| formula | space group | theory | first-step magnesium uptake by weight of starting material [%] |
|---|---|---|---|
| Th2Ti2Cu2O | I4/mmm | DFT-r2SCAN | 1.7 |